Q: What does r2SCAN give for the vacancy–C complex (V_Ru–C_i) in RuSi [Pm-3m, cubic] (remark: not checked against measurements)?
A: The E_f − E_f,min for C sites, Ru-rich limit bounded by zero native defect formation energy is 0.54 eV, the E_f − E_f,min for C sites, Si-rich limit bounded by zero native defect formation energy is 0.00 eV and the formation energy relative to the most stable C site, at the midpoint of the chemical potential range is 0.00 eV.

Q: What does PBEsol give for the vacancy–C complex (V_Al–C_i) in PdAl [P213, cubic] (remark: not checked against measurements)?
A: The E_f − E_f,min for C sites, Pd-rich limit bounded by zero native defect formation energy is 0.31 eV, the E_f − E_f,min for C sites, Al-rich limit bounded by zero native defect formation energy is 1.91 eV and the formation energy relative to the most stable C site, at the midpoint of the chemical potential range is 1.11 eV.

Task: estimate the r2SCAN result for interstitial C next to a vacancy of Hf in HfSi [Pnma] (remark: not checked against measurements).
Answer: E_f − E_f,min for C sites, Hf-rich limit bounded by zero native defect formation energy 6.16 eV, E_f − E_f,min for C sites, Si-rich limit bounded by zero native defect formation energy 0.14 eV and formation energy relative to the most stable C site, at the midpoint of the chemical potential range 2.24 eV

Q: What does r2SCAN give for the vacancy–C complex (V_Al–C_i) in Al3Ta [I4/mmm, tetragonal] (D022-type structure, Al vacancy at 4d) (remark: not checked against measurements)?
A: The E_f − E_f,min for C sites, Al-rich limit bounded by zero native defect formation energy is 1.59 eV, the E_f − E_f,min for C sites, Ta-rich limit bounded by zero native defect formation energy is 0.77 eV and the formation energy relative to the most stable C site, at the midpoint of the chemical potential range is 1.18 eV.